r2SCAN+rVV10 predicts that In-substituted wurtzite AlN (33.3% cation-site substitution) ((0001) thin film, in-plane biaxial strain -3%, one Al<sub>32</sub>In<sub>16</sub>N<sub>48</sub> quasirandom supercell, homogeneous ferroelectric switching along the path through the planar h-BN-like configuration) (remark: not checked against measurements) has a switching barrier of 691.9 meV per formula unit, an energy of the reversed state relative to the start, with the dopants left in place of -0.2 meV per formula unit and a spontaneous polarization (half the charge switched along c) of 140.0 μC/cm².
LAK on r2SCAN geometries predicts that an O atom (bonded to 1 In, 1 Ga and 2 Zn; 2.74 Å from the defect) at interstitial H (charge -1; as H on metal; nearest metals Zn at 1.7 Å, Zn at 1.8 Å, In at 2.2 Å, Zn at 2.5 Å and In at 3.2 Å) in glassy InGaZnO<sub>4</sub> (remark: such values missed their lab check; a learned potential made the glass; usually not the lowest form at this charge) has a quadrupole coupling C_Q of ¹⁷O of -2.03 MHz.
LDA gives the polar Pca2₁ phase of Hf<sub>0.5</sub>Zr<sub>0.5</sub>O<sub>2</sub> with 6.25 cat.% Ce (in-plane lattice fixed to the polar phase's (111) plane at -3% biaxial strain, most stable orientation of this phase, one Hf<sub>15</sub>Zr<sub>15</sub>Ce<sub>2</sub>O<sub>64</sub> special quasirandom structure) (remark: not checked against measurements) an energy relative to the polar Pca21 film of -0.5 meV per formula unit.
optB88-vdW on rev-vdW-DF2 geometries gives an ordered monolayer of the alkyne C10H18 (R-C≡CH → RCC* + ½ H2, R = octyl) on bare (110)-oriented molybdenum surface (molecules packed at 4.77 per nm², 1 to a cell) (remark: this kind of calculation missed its lab check; such changes were mostly too negative; noisy by about 0.05 eV) a change in work function on coating of -0.87 eV.
TASK predicts that 9R Li [R-3m, no. 166] (remark: not checked against measurements) has a Fermi surface area summed over both spins of 31.2 Å⁻², a mean Fermi velocity of 10.8 ×10⁵ m/s and a density of states at the Fermi level of 0.400 states/(eV atom).
RPBE-D3//r2SCAN+rVV10 gives imidazole adsorbed on Si(100)-(2×1), with one H on each dimer atom (coverage 0.85 per nm², intact) (remark: not checked against measurements) an adsorption energy (negative if bound) of -0.29 eV.
B3LYP-D4/C-PCM with no outer waters gives the dication [In(C<sub>2</sub>H<sub>4</sub>NO<sub>2</sub>)(H<sub>2</sub>O)<sub>4</sub>]²⁺ in water (octahedral, singlet, ligand bound by 1 amine N and 1 carboxyl O; ligand, in any protonation state: glycinate) a highest harmonic wavenumber of 3798 cm-1.
ωB97M-V//ωB97X-D3(BJ) predicts that the gas-phase dissociative ionization e⁻ + SH(NEtMe) → SH + NEtMe⁺ (rearranged) + 2 e⁻ (remark: not checked against measurements) has a thermochemical threshold energy at 0 K of 7.70 eV.
r2SCAN + SOC + Boltzmann transport with a constant relaxation time predicts that Li<sub>2</sub>PdGa [F-43m, no. 216] (r2SCAN-relaxed structure) (remark: the same calculation in r2SCAN missed its lab check on Hall coefficients for a constant mean free path; the mean Hall coefficient's sign depends on the scattering that is assumed) has an ordinary weak-field Hall coefficient at 295 K (negative if electron-like) of 0.546 ×10⁻¹⁰ m³/C.
rev-vdW-DF2 gives the reaction AlH(CH<sub>3</sub>)<sub>2</sub>Br* + TiBr<sub>3</sub>* → Ti(CH<sub>3</sub>)Br<sub>3</sub>* + AlH(CH<sub>3</sub>)Br* on the Al-terminated Al<sub>3</sub>Ti(110) surface (remark: this method missed its lab check; the program warned about an electronic state) an activation barrier from the separately adsorbed reactants of 0.40 eV.
HSE06 gives an interstitially incorporated O<sub>2</sub> molecule in amorphous indium-zinc oxide (In:Zn molar ratio of 2:1) (cavity-adjacent position occupied in the 0 charge state by spin-triplet O<sub>2</sub>, both O atoms uncoordinated by metal, ε<sub>F</sub> at the CBM, chemical potential taken from O<sub>2</sub> gas) (remark: a learned potential made the glass; not checked against measurements, and a related check on crystals missed; without dispersion; one site in one model) a formation energy (charge 0) of 1.57 eV, a formation energy (charge -1) of 0.76 eV and a formation energy (charge -2) of 0.57 eV.
harmonic transition-state theory on rev-vdW-DF2 gives the reaction cyclo[CCCHCHCHCH]* → CCHCHCHCHC* on Si-terminated TiSi(210) (axes b < c < a) (remark: this method missed its lab check on barriers) a log10 of the forward rate constant in s⁻¹ (200 °C) of 2.7, a log10 of the forward rate constant in s⁻¹ (300 °C) of 4.5, a log10 of the forward rate constant in s⁻¹ (400 °C) of 5.7 and a log10 of the backward rate constant in s⁻¹ (300 °C) of 4.2.
ωB97X-D3(BJ) gives gaseous RuH2F2 (name: difluorodihydridoruthenium) a Ru-H distance (center to ligand) of 1.538 Å, a Ru-F distance (center to ligand) of 1.842 Å, a F-Ru-F angle of 165 degrees, a F-Ru-H angle of 96 degrees and a H-Ru-H angle of 82 degrees.
harmonic transition-state theory on rev-vdW-DF2 gives *SiHBr<sub>2</sub> → *SiBr<sub>2</sub> + *H on Mo<sub>3</sub>Si(110) (Si-terminated) (remark: this method missed its lab check on barriers) a log10 of the forward rate constant in s⁻¹ (200 °C) of 9.0, a log10 of the forward rate constant in s⁻¹ (300 °C) of 9.7, a log10 of the forward rate constant in s⁻¹ (400 °C) of 10.2 and a log10 of the backward rate constant in s⁻¹ (300 °C, per site at unit coverages) of 11.6.
TASK on r2SCAN geometries gives beryllium-doped P6₃mc GaN with 1.39% substitution on the gallium sublattice (6.1×10²⁰ dopant atoms/cm³) (neutral dopants on a regular lattice, r2SCAN cell of the dopant-free crystal, SOC off) (remark: not checked against measurements) a Fermi level below the valence band edge (undoped host with as many holes in jellium) of 0.105 eV.
binary-encounter-Bethe (BEB) theory on Hartree-Fock orbitals with an ωB97M-V threshold gives gaseous SeCl4 (name: selenium tetrachloride) (remark: not checked against measurements) a total electron-impact ionization cross section at 100 eV of 14.9 Å², a total electron-impact ionization cross section at 200 eV of 11.5 Å², a total electron-impact ionization cross section at 500 eV of 6.59 Å² and a total electron-impact ionization cross section at 1000 eV of 3.95 Å².
transition-state theory on optB88-vdW//r2SCAN+rVV10 gives Mo(CO)6 adsorbed on clean NiAl(110) surface (lateral cell area 0.92 nm², under 10 Pa of gas) (remark: not checked against measurements) a log10 of the equilibrium fractional coverage by the intact molecule, ignoring reactions (250 °C) of -11.7.
r2SCAN predicts that a substrate-free layer, 1.12 nm thick, parallel to the (112) plane of TaAs [I4<sub>1</sub>md, no. 109] (asymmetric slab of 10 atomic layers, Ta-terminated top surface) (remark: magnetic here, unlike the bulk, perhaps spuriously; functionals differ widely on its moments) has a largest atomic magnetic moment of 0.59 μB, a lowest atomic magnetic moment (negative if opposed to the largest) of -0.02 μB and a net sum of the atomic magnetic moments (per 20-atom cell) of 2.34 μB.
r2SCAN+rVV10 gives the Cu_6 cluster on a 1T-SnS<sub>2</sub> monolayer (remark: this method missed its lab check; reactions weren't searched for, so a lower one may exist) an energy of a form that breaks surface bonds, relative to the lowest intact form of -3.68 eV.
detailed balance with unit sticking on rev-vdW-DF2 predicts that C<sub>2</sub>H<sub>4</sub> adsorbed on C49 TiSi<sub>2</sub>(021) with Si termination (a < c < b setting) (remark: this method missed its lab check on binding energies) has a log10 of the desorption rate constant in s⁻¹ (200 °C) of 4.8, a log10 of the desorption rate constant in s⁻¹ (300 °C) of 6.9 and a log10 of the desorption rate constant in s⁻¹ (400 °C) of 8.3.
PBEsol ΔSCF on r2SCAN+rVV10 geometries predicts that a C atom (bonded to H, O and 2 C) of intact adsorbed iPrOH on surface-hydroxylated m-HfO<sub>2</sub>(-111) (2.3 OH_t and 2.3 OH_br per nm²) (surface coverage 0.76 nm⁻²) (remark: its lab check passed, but had no case like this) has a core-level C 1s binding energy (from the vacuum level of the adsorbate-free surface, calibrated to one measured line) of 291.65 eV.
r2SCAN+rVV10 predicts that wurtzite AlN co-doped with Mg (8.33% of cation sites) and Hf (8.33% of cation sites) ((0001) film, -1% epitaxial strain, one Al<sub>40</sub>Mg<sub>4</sub>Hf<sub>4</sub>N<sub>48</sub> SQS supercell) has a mean Born effective charge of Al (perpendicular to c) of 2.56 e, a mean Born effective charge of Al (along c) of 2.71 e, a mean Born effective charge of Mg (perpendicular to c) of 1.83 e, a mean Born effective charge of Mg (along c) of 2.04 e, a mean Born effective charge of Hf (perpendicular to c) of 3.53 e and a mean Born effective charge of Hf (along c) of 3.97 e.
rev-vdW-DF2//r2SCAN+rVV10 predicts that the reaction Sc(Me2amd)3* → Sc vacancy + Sc(Me2amd)3(g) (Me2amd = N,N'-dimethylacetamidinate) at a top Sc atom (originally bonded to 5 F) on ScF<sub>3</sub>(100), fivefold site (lateral cell area of 1.62 nm²) (remark: not checked against measurements; a state may be metastable; includes a rearrangement of the surface; the vacancy's form may be peculiar to r2SCAN+rVV10) has a desorption energy of the etch product of 3.87 eV.
PBEsol gives Cl substituting for Ni at the coincidence interface of Si-terminated NiSi2(111) with Ti-terminated TiN(111) (one impurity atom per 0.88 nm², near-coincidence match of 7:12 surface cells, in-plane rotation 10.9°, misfit accommodated by straining TiN -2.8% and -2.8%) (remark: the same calculation in r2SCAN missed its lab check; an idealized interface, with no sites tried inside the TiN; the conductor would break within itself first) a Rice-Wang change in the work of separation per solute atom (negative if embrittling) (solute on the NiSi2 fracture surface) of -1.91 eV.
r2SCAN+rVV10 predicts that the reaction GaCl3(g) + NH2* → NH(GaCl2)* + HCl(g) (exchange with a surface group; the two bonds swap partners) at a surface Ga atom on (0001) surface of GaN, hydrogen-terminated away from the reaction site (H-covered to 0.75 monolayer, next to an H-covered Ga, 1.05 nm² periodic surface cell) (remark: the surface rearranged as it relaxed) has a length of the new Ga-N bond in the product of 1.80 Å.
HSE06 on r2SCAN geometries gives an O atom (bonded to 4 In; 3.10 Å from the defect) at interstitial H (charge -1; as a hydroxyl; nearest metals Zn at 2.3 Å, Zn at 2.5 Å, Zn at 2.7 Å, In at 2.7 Å and In at 2.8 Å) in amorphous In-Ga-Zn oxide (In:Ga:Zn = 4:2:3) (remark: such values missed their lab check; a learned potential made the glass; it may ionize in a larger cell; metals trap two of the electrons, and in HSE06 such forms are almost never as stable as charge +1) a quadrupole coupling C_Q of ¹⁷O of -2.29 MHz.
HSE06 on r2SCAN geometries (VASP) predicts that substitutional Bi on the P site at the (111) intrinsic stacking fault in GaP [F-43m, no. 216] (q = 0) (remark: not checked against measurements) has a segregation energy (on the site nearest the fault plane, negative if bound) of -0.047 eV.
ωB97X-D3(BJ) gives the gas-phase reaction MoOCl4 + SiF(OSiH3)3 → MoOCl3F + SiCl(OSiH3)3 (second reactant: a molecular model of a fluoride; surface modeled: silica) a reaction entropy at 298 K and 1 bar of 29.3 J/(mol K) and a zero-point contribution to the reaction enthalpy of -1.4 kJ/mol.
B2GP-PLYP-D3(BJ)//ωB97X-D3(BJ) predicts that the loss of Cl⁻ from SiHClI on gas-phase electron attachment to leave neutral SiHI (remark: not checked against measurements) has a thermochemical threshold energy at 0 K of -0.18 eV.
transition-state theory on optB88-vdW//r2SCAN+rVV10 gives tetrakis(dimethylamido)hafnium adsorbed on NH-terminated TiN(111) (a full NH monolayer on the sites of the next N layer) (lateral cell area 0.93 nm², under 10 Pa of gas) (remark: not checked against measurements) a log10 of the equilibrium fractional coverage by the intact molecule, ignoring reactions (250 °C) of -5.9.
CCSD(T)//ωB97X-D3(BJ) predicts that the gas-phase dissociative electron attachment e⁻ + SnMe(OH) → Sn(OH)⁻ + CH3 (remark: not checked against measurements) has a thermochemical threshold energy at 0 K of 1.60 eV.
r2SCAN gives Si on In's site in bixbyite In2O3 [Ia-3] (charge +1, on the In site with 6 O at 2.18 Å) (remark: such values missed their lab check) an initial-state O 1s binding-energy shift from the perfect crystal (mean over 6 atoms 1.9 Å from the defect's centre) of 0.36 eV and an initial-state O 1s binding-energy shift from the perfect crystal (mean over 6 atoms 4.0 Å from the defect's centre) of 0.48 eV.